{"formula": "clean (110)-oriented tungsten surface", "case": "one impact of a neutral 50 eV Ar atom, polar angle of incidence 55°, impact parameters of 1.28 Å and 1.59 Å with respect to two first-layer W atoms, surface temperature 0 K, depth counted downward from the top host atom", "xc": "r2SCAN molecular dynamics", "remark": "one trajectory, not a mean", "r(projectile–nearest atom) at t = 26 fs [Å]": 2.19, "r(projectile–nearest atom) at t = 30.4 fs [Å]": 1.76, "r(projectile–nearest atom) at t = 33.3 fs [Å]": 1.63, "r(projectile–nearest atom) at t = 44.7 fs [Å]": 2.07, "r(projectile–nearest atom) at t = 62.7 fs [Å]": 2.50, "r(projectile–nearest atom) at t = 84.8 fs [Å]": 3.56}
{"formula": "one-layer-thick 2D WSe2", "case": "one impact of a neutral 15 eV Ar atom, θ = 0°, impact point 0.1 Å from the topmost W, trajectory 1.84 Å and 1.87 Å from two uppermost Se atoms, T = 0 K, depth measured downward from the host's top atom, negative above it", "xc": "r2SCAN molecular dynamics", "remark": "one trajectory, not a mean", "r(projectile–nearest atom) at t = 1.3 fs [Å]": 3.90, "r(projectile–nearest atom) at t = 8.9 fs [Å]": 3.34, "r(projectile–nearest atom) at t = 16.7 fs [Å]": 2.83, "r(projectile–nearest atom) at t = 24.9 fs [Å]": 2.39, "r(projectile–nearest atom) at t = 35.9 fs [Å]": 2.15, "r(projectile–nearest atom) at t = 38.7 fs [Å]": 2.15}
{"formula": "GaN(0001) with θ(Cl) = 3/4 ML, 1 ML being one per top Ga", "case": "one impact of a neutral 50 eV Ar atom, along the surface normal, aimed 0.1 Å off the outermost atom (Cl), line of flight 0.13 Å from Cl located 2.1 Å above the top and 0.40 Å from Ga at the top, substrate at 0 K, depths positive below the host's highest atom, negative above", "xc": "r2SCAN molecular dynamics", "remark": "one trajectory, not a mean", "r(projectile–nearest atom) at t = 42.9 fs [Å]": 2.88, "r(projectile–nearest atom) at t = 62.2 fs [Å]": 2.89, "r(projectile–nearest atom) at t = 82.4 fs [Å]": 2.89, "r(projectile–nearest atom) at t = 103.3 fs [Å]": 3.01, "r(projectile–nearest atom) at t = 124.3 fs [Å]": 3.40}
{"formula": "α-quartz SiO2(0001) with 9.7 geminal silanols per nm², after adding 5.6 HCl per nm²", "case": "one impact of a neutral 25 eV Ar atom, incident along the normal, on a line that passes 1.41 Å from Cl 2.6 Å above the top and 1.92 Å from H 2.7 Å above the top, slab at 0 K, depths below the host's highest atom, negative above it", "xc": "r2SCAN molecular dynamics", "remark": "one trajectory, not a mean", "r(projectile–nearest atom) at t = 1.2 fs [Å]": 3.67, "r(projectile–nearest atom) at t = 7.1 fs [Å]": 3.09, "r(projectile–nearest atom) at t = 13 fs [Å]": 2.54, "r(projectile–nearest atom) at t = 19 fs [Å]": 2.10, "r(projectile–nearest atom) at t = 24.1 fs [Å]": 1.96, "r(projectile–nearest atom) at t = 26.7 fs [Å]": 2.00}
{"formula": "clean β-Si3N4 (0001) surface after reconstruction", "case": "one impact of a neutral 15 eV Ar atom, normal incidence, aim offset 0.1 Å from the highest Si atom, miss distances 0.10 Å from Si 0.6 Å under the top and 1.66 Å from N at the top, slab 0 K, depth below the host's highest atom, negative above", "xc": "r2SCAN molecular dynamics", "remark": "one trajectory, not a mean", "r(projectile–nearest atom) at t = 68 fs [Å]": 3.02, "r(projectile–nearest atom) at t = 87.8 fs [Å]": 3.37, "r(projectile–nearest atom) at t = 106.7 fs [Å]": 3.66, "r(projectile–nearest atom) at t = 125.1 fs [Å]": 4.03}
{"formula": "initially bare TiN(100), after adding 8.4 Cl per nm²", "case": "one impact of a neutral 25 eV Ar atom, normally incident, aimed 1.36 Å from Cl at height 2.2 Å and 1.01 Å from N at depth 0.3 Å, substrate temperature 0 K, depths relative to the highest substrate atom, negative above it", "xc": "r2SCAN molecular dynamics", "remark": "one trajectory, not a mean", "r(projectile–nearest atom) at t = 1.2 fs [Å]": 3.67, "r(projectile–nearest atom) at t = 7.1 fs [Å]": 3.07, "r(projectile–nearest atom) at t = 13 fs [Å]": 2.51, "r(projectile–nearest atom) at t = 19.2 fs [Å]": 2.05, "r(projectile–nearest atom) at t = 25.9 fs [Å]": 1.88, "r(projectile–nearest atom) at t = 33.3 fs [Å]": 2.20}
{"formula": "clean (110)-oriented molybdenum surface", "case": "one impact of a neutral 50 eV Ar atom, polar angle of incidence 75°, impact parameters of 1.79 Å and 1.24 Å with respect to two first-layer Mo atoms, surface temperature 0 K, depth counted downward from the top host atom", "xc": "r2SCAN molecular dynamics", "remark": "one trajectory, not a mean", "r(projectile–nearest atom) at t = 25.9 fs [Å]": 3.38, "r(projectile–nearest atom) at t = 30.1 fs [Å]": 3.34, "r(projectile–nearest atom) at t = 61.4 fs [Å]": 2.01, "r(projectile–nearest atom) at t = 94 fs [Å]": 2.33, "r(projectile–nearest atom) at t = 128 fs [Å]": 3.37, "r(projectile–nearest atom) at t = 161.9 fs [Å]": 4.61}
{"formula": "bare Si0.5Ge0.5(100)-p(2×2) with asymmetric dimers", "case": "one impact of a neutral 35 eV Ar atom, along the normal, targeting a point 0.1 Å from the highest Si, on a line 0.10 Å from Si 0.9 Å under the top and 1.97 Å from Ge 3.1 Å under the top, slab at 0 K, depths under the host's highest atom (negative = above)", "xc": "r2SCAN molecular dynamics", "remark": "one trajectory, not a mean", "r(projectile–nearest atom) at t = 38.6 fs [Å]": 2.45, "r(projectile–nearest atom) at t = 62.6 fs [Å]": 2.46, "r(projectile–nearest atom) at t = 111.4 fs [Å]": 3.11, "r(projectile–nearest atom) at t = 156.4 fs [Å]": 2.84, "r(projectile–nearest atom) at t = 204.4 fs [Å]": 3.18, "r(projectile–nearest atom) at t = 246.4 fs [Å]": 4.07}
{"formula": "bare Si(100), with buckled dimers (p(2×2))", "case": "one impact of a neutral 25 eV C atom, incident along the normal, on a line that passes 1.79 Å from Si at the top and 0.84 Å from Si 1.4 Å below the top, slab at 0 K, depths below the host's highest atom, negative above it", "xc": "r2SCAN molecular dynamics", "remark": "one trajectory, not a mean", "r(projectile–nearest atom) at t = 18.4 fs [Å]": 1.21, "r(projectile–nearest atom) at t = 19 fs [Å]": 1.21, "r(projectile–nearest atom) at t = 39.3 fs [Å]": 1.36, "r(projectile–nearest atom) at t = 71.4 fs [Å]": 1.71, "r(projectile–nearest atom) at t = 163.8 fs [Å]": 1.56, "r(projectile–nearest atom) at t = 286.3 fs [Å]": 1.87}
{"formula": "free monolayer of h-BN", "case": "one impact of a neutral 15 eV Ar atom, incident along the normal, aimed at a point 0.1 Å from the highest B atom, on a line that passes 0.10 Å from B at the top and 1.38 Å from N at the top, slab at 0 K, depths below the host's highest atom, negative above it", "xc": "r2SCAN molecular dynamics", "remark": "one trajectory, not a mean", "r(projectile–nearest atom) at t = 91.5 fs [Å]": 3.45, "r(projectile–nearest atom) at t = 121.1 fs [Å]": 3.62}